First-principles data

Q: What does r²SCAN give for the (110) CuPtSc surface (I4mm, #107) (9.5 Å film)?
A: The surface energy per unit area is 1.3 J/m2.

Task: estimate the HISS result for the (100) AlIn8 surface (I4/mmm, #139) (10.1 Å film) (remark: doubtful).
Answer: density of states N(E) averaged over approximately E_F ± 0.2 eV 0.398 states/eV per atom

Task: estimate the vdW-DF-cx result for Sc5Si3 (P6_3/mcm, #193).
Answer: density of states N(E) averaged over approximately E_F ± 0.4 eV 0.700 states/eV per atom

Q: What does HSE06 give for a substitutional Se impurity at the Cl site (Se_Cl) in ClKO2 (Cmcm, #63) (1 in 8) (remark: doubtful: the result may have an error that comes from the set-up or the analysis)?
A: The highest spin magnetic moment among all atomic sites is 0.178 μB.

Task: estimate the LDA result for a freestanding sheet of Br6Li2Pd (P-31m, #162) (2 layers).
Answer: electron affinity 5.9 eV

Q: What does r²SCAN give for the (010) surface of HfZr2TiN2 (Amm2) (11.4 Å film)?
A: The density of states N(E) averaged over approximately E_F ± 0.2 eV is 0.727 states/eV per atom.

Q: What does PBEsol give for a neutral Zn monovacancy (V_Zn) (3-fold site) in GeN4SiZn2 (Pm, #6) (32-atom cell, from the pure elements)?
A: The E_form is 4.2 eV.

Task: estimate the HSE06 result for the (100) SZr surface (P4/nmm, #129) (16.1 Å film) (remark: doubtful: it includes the strain energy of another functional's geometry).
Answer: surface energy per unit area 1.2 J/m2

Task: estimate the MS-PBEl result for a film with its surfaces parallel to the (10-10) planes of Fe3Sn (about 9 Å thick, with Pb for the outermost Sn).
Answer: density of states N(E) averaged over approximately E_F ± 0.2 eV 0.608 states/eV per atom, spin polarization near the Fermi level -30.55 % and highest spin magnetic moment among all atomic sites 2.631 μB

Task: estimate the PBEsol+DMFT result for the (110) CuNi3 surface (P4/mmm, #123) (3.5 Å film).
Answer: maximum long-time d-shell magnetic moment in the paramagnetic phase 0.583 μB, max. instantaneous d moment 1.035 μB and quasi-particle mass in units of the bare band mass 4.381

Task: estimate the SevenNet-l3i5 (machine-learned potential) result for the (11-20) AuCoS2 surface (P6_3/mmc, #194) (5.0 Å film).
Answer: surface energy per unit area 0.5 J/m2

Q: What does HSE06 give for Ca2Nb2O7 (C2/m)?
A: The calculated maximum gap around the Fermi energy is 5.708 eV and the calculated HOMO-LUMO energy gap ΔE_HL is 5.708 eV.
As measured, Ca2Nb2O7 (phase not stated) has a band gap of 4.3 eV (powder).

Q: What does PBEsol give for a substitutional Ag impurity at the Si site (Ag_Si) in reidite (O4SiZr) (1 in 4)?
A: The net spin magnetization integrated over the cell is 1 μB and the highest spin magnetic moment among all atomic sites is 0.269 μB.

Task: estimate the PBEsol+DMFT result for the (001) Br4Cl2RuTl2 surface (C2/m, #12) (5.8 Å film).
Answer: maximum long-time d-shell magnetic moment in the paramagnetic phase 1.720 μB and max. instantaneous d moment 2.119 μB

Q: What does BEEF-vdW give for the (110) Ga2PdRu surface (Fm-3m, #225) (4.3 Å film)?
A: The density of states N(E) averaged over approximately E_F ± 0.2 eV is 0.556 states/eV per atom.

Task: estimate the SevenNet-0 (machine-learned potential) result for a neutral Mo vacancy (site 3 of 3) in Mo7Ag (P4/mmm) (32-atom cell, Mo-rich).
Answer: E_form 2.1 eV